{"formula": "hydroxylated wurtzite ZnO(0001) (5.6 bridging OH/nm²)", "case": "C atom (bonded to 3 H and C; one of 2 alike) of intact adsorbed iPrOH, 0.92 nm⁻² coverage", "xc": "r2SCAN ΔSCF on r2SCAN+rVV10 geometries", "remark": "the slab has an unscreened polarization field; the slab's own field lowers the top's lines by roughly 0.2 eV against the substrate's; at best metastable, as a reacted form is lower; a bond of the surface opens", "core-level C 1s binding energy (from the vacuum level of the adsorbate-free surface, calibrated to one measured line) [eV]": 288.82}
{"formula": "glassy Y₂O₃", "case": "one triplet O2 molecule, most stable site in a single supercell, center 1.37 Å from the nearest unperturbed host atom, shortest guest–host distance d(O–O) = 2.54 Å", "xc": "rev-vdW-DF2 on r2SCAN+rVV10 geometries", "remark": "not checked against measurements; a learned potential made the glass; bonds of the glass change; the search can miss sites where the gas takes an electron or reacts; counted from a lower form of the glass; the gas is partly an ion, which semilocal DFT favours; some of the gas's spin passes to the glass", "solution energy (from the free gas, negative if bound) [eV]": 0.01}
{"formula": "amorphous Ga-Zn oxide (Ga:Zn = 2:1)", "case": "O atom (bonded to 2 Ga and 1 Zn; 3.03 Å from the defect) at interstitial H (charge -1; as H on metal; nearest metals Ga at 1.5 Å, Zn at 2.2 Å, Ga at 2.7 Å, Ga at 3.2 Å and Zn at 3.7 Å)", "xc": "r²SCAN", "remark": "such values missed their lab check; a learned potential made the glass; usually not the lowest form at this charge", "quadrupole coupling C_Q of ¹⁷O [MHz]": 3.95, "field-gradient asymmetry η": 0.54}
{"formula": "Ge(111), with one H on each top Ge atom", "case": "ordered monolayer of the alkyne C20H38 (Ge-H* + R-C≡CH → Ge-CH=CHR*, R = octadecyl), 4.81 molecules per nm², 2 per cell", "xc": "r2SCAN+rVV10 on rev-vdW-DF2 geometries", "remark": "not checked against measurements", "reaction energy per molecule (from the uncoated surface and the gas, negative if favourable) [eV]": -3.59}
{"formula": "substitutional P at the Si site near the interface between SiO₂ and the polar faces of 4H-SiC", "case": "2.3 Å into the amorphous SiO2 from interface 2, the C face, (000-1), of 4H-SiC against SiO2, at a site bonded to 1 C + 3 O", "xc": "HSE", "remark": "one site in one model; its depth differs with its charge; this method missed its lab check", "effective correlation energy U (charge 0) [eV]": -1.93}
{"formula": "Ti₅Si₃-on-Ti₅Si₃(0001) thermal ALD (Si/Ti-terminated starting surface, TiCl₄ pulse then SiH₃Cl pulse)", "case": "doses: 10 Pa for 2 s then 100 Pa for 10 s, with 5 s purges", "xc": "a mean-field microkinetic model on RPBE//rev-vdW-DF2 (worse than guessing on published processes)", "remark": "this model missed its lab check; some by-products' volatility is assumed; no growth of Ti5Si3; that may be false, as this functional puts deposition too far uphill", "net Si growth per cycle (100 °C) [atoms/nm²]": 0.00, "net Ti growth per cycle (100 °C) [atoms/nm²]": 0.00, "net Si growth per cycle (300 °C) [atoms/nm²]": 0.19, "net Ti growth per cycle (300 °C) [atoms/nm²]": 0.097}
{"formula": "interstitial Fe near the Si₄O₅N₂/Si(001) interface", "case": "0.2 Å into the Si from interface 2, bonded to 1 N + 4 Si at charge +2, bonded to 1 N + 5 Si at charge -1", "xc": "r²SCAN", "remark": "one site in one model; shallow levels aren't counted", "stable charge with the Fermi level at the VBM of Si [e]": 1, "stable charge with the Fermi level at the CBM of Si [e]": 0.00}
{"formula": "cubic Nb₃Al", "sg": "Pm3̄n", "case": "freestanding 1.76-nm-thick (100)-oriented thin film, 13-layer slab, Al/Nb-terminated on both sides", "xc": "RPBE on rescaled r2SCAN geometries", "remark": "not checked against measurements", "excess energy over the bulk crystal (0 K, surplus atoms referred to Al metal) [eV/atom]": 0.217, "excess energy per nominal surface area (0 K, surplus atoms referred to Al metal) [J/m²]": 1.70}